{"formula": "orthorhombic zinc silicon nitride", "sg": "Pna21, orthorhombic", "xc": "r²SCAN", "κ_ph,a (300 K, r2SCAN BTE) [W m⁻¹ K⁻¹]": 50.67, "b-axis κ_l at room temperature obtained by solving the BTE with the r²SCAN functional [W m⁻¹ K⁻¹]": 52.19, "lattice thermal conductivity along the c axis at room temperature (BTE, r2SCAN) [W m⁻¹ K⁻¹]": 60.26, "mean free path above which phonons carry half of the heat at room temperature (Boltzmann transport, r²SCAN) [nm]": 700.3, "directionally averaged lattice thermal conductivity κ_l at room temperature for a monoisotopic composition (Peierls–Boltzmann equation, r2SCAN) [W m⁻¹ K⁻¹]": 56.21, "τ_4ph⁻¹/τ_tot⁻¹ for heat-carrying modes (r2SCAN-BTE, T = 300 K) [%]": 3.7}
{"formula": "Zr3WN6", "sg": "Cmc21", "xc": "r²SCAN", "κ_ph,a (300 K, r2SCAN BTE) [W m⁻¹ K⁻¹]": 7.06, "b-axis κ_l at room temperature obtained by solving the BTE with the r²SCAN functional [W m⁻¹ K⁻¹]": 4.63, "lattice thermal conductivity along the c axis at room temperature (BTE, r2SCAN) [W m⁻¹ K⁻¹]": 7.74, "mean free path above which phonons carry half of the heat at room temperature (Boltzmann transport, r²SCAN) [nm]": 45.2, "directionally averaged lattice thermal conductivity κ_l at room temperature for a monoisotopic composition (Peierls–Boltzmann equation, r2SCAN) [W m⁻¹ K⁻¹]": 6.52, "τ_4ph⁻¹/τ_tot⁻¹ for heat-carrying modes (r2SCAN-BTE, T = 300 K) [%]": 2.9}
{"formula": "ordered Sn0.5Ge0.5Te", "sg": "R3m, rhombohedral", "xc": "r²SCAN+rVV10", "κ_ph,a (300 K, r2SCAN BTE) [W m⁻¹ K⁻¹]": 4.52, "b-axis κ_l at room temperature obtained by solving the BTE with the r²SCAN functional [W m⁻¹ K⁻¹]": 4.52, "lattice thermal conductivity along the c axis at room temperature (BTE, r2SCAN) [W m⁻¹ K⁻¹]": 0.62, "mean free path above which phonons carry half of the heat at room temperature (Boltzmann transport, r²SCAN) [nm]": 34.1, "directionally averaged lattice thermal conductivity κ_l at room temperature for a monoisotopic composition (Peierls–Boltzmann equation, r2SCAN) [W m⁻¹ K⁻¹]": 3.27, "τ_4ph⁻¹/τ_tot⁻¹ for heat-carrying modes (r2SCAN-BTE, T = 300 K) [%]": 8.8}
{"formula": "SbAsTe3", "sg": "C2/m, monoclinic", "xc": "r²SCAN+rVV10", "κ_ph,a (300 K, r2SCAN BTE) [W m⁻¹ K⁻¹]": 0.51, "b-axis κ_l at room temperature obtained by solving the BTE with the r²SCAN functional [W m⁻¹ K⁻¹]": 1.77, "lattice thermal conductivity along the c axis at room temperature (BTE, r2SCAN) [W m⁻¹ K⁻¹]": 0.91, "mean free path above which phonons carry half of the heat at room temperature (Boltzmann transport, r²SCAN) [nm]": 12.6, "directionally averaged lattice thermal conductivity κ_l at room temperature for a monoisotopic composition (Peierls–Boltzmann equation, r2SCAN) [W m⁻¹ K⁻¹]": 1.06, "τ_4ph⁻¹/τ_tot⁻¹ for heat-carrying modes (r2SCAN-BTE, T = 300 K) [%]": 9.7}
{"formula": "BeSiP2", "sg": "I-42d, tetragonal", "xc": "r²SCAN", "κ_ph,a (300 K, r2SCAN BTE) [W m⁻¹ K⁻¹]": 124.00, "b-axis κ_l at room temperature obtained by solving the BTE with the r²SCAN functional [W m⁻¹ K⁻¹]": 124.00, "lattice thermal conductivity along the c axis at room temperature (BTE, r2SCAN) [W m⁻¹ K⁻¹]": 131.02, "mean free path above which phonons carry half of the heat at room temperature (Boltzmann transport, r²SCAN) [nm]": 639.0, "directionally averaged lattice thermal conductivity κ_l at room temperature for a monoisotopic composition (Peierls–Boltzmann equation, r2SCAN) [W m⁻¹ K⁻¹]": 128.64, "τ_4ph⁻¹/τ_tot⁻¹ for heat-carrying modes (r2SCAN-BTE, T = 300 K) [%]": 5.0}
{"formula": "GdSiBO5", "sg": "P21/c, monoclinic", "xc": "r²SCAN", "remark": "without scattering by spins", "κ_ph,a (300 K, r2SCAN BTE) [W m⁻¹ K⁻¹]": 5.42, "b-axis κ_l at room temperature obtained by solving the BTE with the r²SCAN functional [W m⁻¹ K⁻¹]": 6.24, "lattice thermal conductivity along the c axis at room temperature (BTE, r2SCAN) [W m⁻¹ K⁻¹]": 6.76, "directionally averaged lattice thermal conductivity κ_l at room temperature for a monoisotopic composition (Peierls–Boltzmann equation, r2SCAN) [W m⁻¹ K⁻¹]": 6.21, "r2SCAN Boltzmann-transport lattice thermal conductivity κ_l along the best-conducting direction at room temperature [W m⁻¹ K⁻¹]": 6.87}
{"formula": "ordered Na1.5Li1.5As", "sg": "P21/m, monoclinic", "xc": "r²SCAN", "κ_ph,a (300 K, r2SCAN BTE) [W m⁻¹ K⁻¹]": 1.35, "b-axis κ_l at room temperature obtained by solving the BTE with the r²SCAN functional [W m⁻¹ K⁻¹]": 1.69, "lattice thermal conductivity along the c axis at room temperature (BTE, r2SCAN) [W m⁻¹ K⁻¹]": 1.17, "mean free path above which phonons carry half of the heat at room temperature (Boltzmann transport, r²SCAN) [nm]": 12.0, "directionally averaged lattice thermal conductivity κ_l at room temperature for a monoisotopic composition (Peierls–Boltzmann equation, r2SCAN) [W m⁻¹ K⁻¹]": 1.41, "τ_4ph⁻¹/τ_tot⁻¹ for heat-carrying modes (r2SCAN-BTE, T = 300 K) [%]": 16.0}
{"formula": "B2AsP", "sg": "Pna21, orthorhombic", "xc": "r²SCAN", "κ_ph,a (300 K, r2SCAN BTE) [W m⁻¹ K⁻¹]": 215.26, "b-axis κ_l at room temperature obtained by solving the BTE with the r²SCAN functional [W m⁻¹ K⁻¹]": 223.84, "lattice thermal conductivity along the c axis at room temperature (BTE, r2SCAN) [W m⁻¹ K⁻¹]": 202.94, "mean free path above which phonons carry half of the heat at room temperature (Boltzmann transport, r²SCAN) [nm]": 694.8, "directionally averaged lattice thermal conductivity κ_l at room temperature for a monoisotopic composition (Peierls–Boltzmann equation, r2SCAN) [W m⁻¹ K⁻¹]": 222.36, "τ_4ph⁻¹/τ_tot⁻¹ for heat-carrying modes (r2SCAN-BTE, T = 300 K) [%]": 3.0}
{"formula": "α-MoO3", "sg": "Pnma", "xc": "r²SCAN+D4", "κ_ph,a (300 K, r2SCAN BTE) [W m⁻¹ K⁻¹]": 2.11, "b-axis κ_l at room temperature obtained by solving the BTE with the r²SCAN functional [W m⁻¹ K⁻¹]": 11.30, "lattice thermal conductivity along the c axis at room temperature (BTE, r2SCAN) [W m⁻¹ K⁻¹]": 9.31, "τ_4ph⁻¹/τ_tot⁻¹ for heat-carrying modes (r2SCAN-BTE, T = 300 K) [%]": 11.8, "mean free path above which phonons carry half of the heat at room temperature (Boltzmann transport, r²SCAN) [nm]": 13.8, "directionally averaged lattice thermal conductivity κ_l at room temperature for a monoisotopic composition (Peierls–Boltzmann equation, r2SCAN) [W m⁻¹ K⁻¹]": 7.65}
{"formula": "Nb4MgO10", "sg": "P1, triclinic", "xc": "r²SCAN", "κ_ph,a (300 K, r2SCAN BTE) [W m⁻¹ K⁻¹]": 6.36, "b-axis κ_l at room temperature obtained by solving the BTE with the r²SCAN functional [W m⁻¹ K⁻¹]": 6.65, "lattice thermal conductivity along the c axis at room temperature (BTE, r2SCAN) [W m⁻¹ K⁻¹]": 5.31, "mean free path above which phonons carry half of the heat at room temperature (Boltzmann transport, r²SCAN) [nm]": 47.1, "directionally averaged lattice thermal conductivity κ_l at room temperature for a monoisotopic composition (Peierls–Boltzmann equation, r2SCAN) [W m⁻¹ K⁻¹]": 6.06, "τ_4ph⁻¹/τ_tot⁻¹ for heat-carrying modes (r2SCAN-BTE, T = 300 K) [%]": 4.0}
{"formula": "Y3NTe3", "sg": "P21/c, monoclinic", "xc": "r²SCAN+rVV10", "κ_ph,a (300 K, r2SCAN BTE) [W m⁻¹ K⁻¹]": 1.46, "b-axis κ_l at room temperature obtained by solving the BTE with the r²SCAN functional [W m⁻¹ K⁻¹]": 1.36, "lattice thermal conductivity along the c axis at room temperature (BTE, r2SCAN) [W m⁻¹ K⁻¹]": 1.66, "mean free path above which phonons carry half of the heat at room temperature (Boltzmann transport, r²SCAN) [nm]": 29.2, "directionally averaged lattice thermal conductivity κ_l at room temperature for a monoisotopic composition (Peierls–Boltzmann equation, r2SCAN) [W m⁻¹ K⁻¹]": 1.47, "τ_4ph⁻¹/τ_tot⁻¹ for heat-carrying modes (r2SCAN-BTE, T = 300 K) [%]": 4.3}
{"formula": "ordered CuInTe1.5S0.5", "sg": "C2, monoclinic", "xc": "r²SCAN+rVV10", "κ_ph,a (300 K, r2SCAN BTE) [W m⁻¹ K⁻¹]": 5.81, "b-axis κ_l at room temperature obtained by solving the BTE with the r²SCAN functional [W m⁻¹ K⁻¹]": 5.40, "lattice thermal conductivity along the c axis at room temperature (BTE, r2SCAN) [W m⁻¹ K⁻¹]": 5.65, "mean free path above which phonons carry half of the heat at room temperature (Boltzmann transport, r²SCAN) [nm]": 121.5, "directionally averaged lattice thermal conductivity κ_l at room temperature for a monoisotopic composition (Peierls–Boltzmann equation, r2SCAN) [W m⁻¹ K⁻¹]": 5.67, "τ_4ph⁻¹/τ_tot⁻¹ for heat-carrying modes (r2SCAN-BTE, T = 300 K) [%]": 15.5}